Simulation summary

* ReIr3 (No. 194): mBEEF V/N 13.7 A^3/atom